Computed values

| compound | case | functional | remark | QCC C_Q for Zn-67 [MHz] |
|---|---|---|---|---|
| amorphous InGaZnO4 | Zn atom (bonded to 5 O; 3.84 Å from the defect) at an O vacancy (charge +2; the missing O was bonded to 3 In and 1 Ga; nearest metals Ga at 2.1 Å, In at 2.3 Å, In at 2.4 Å, In at 2.5 Å and Zn at 3.1 Å) | HSE06 on r2SCAN geometries | such values missed their lab check; a learned potential made the glass; includes a lasting rearrangement of the glass | 25.5 |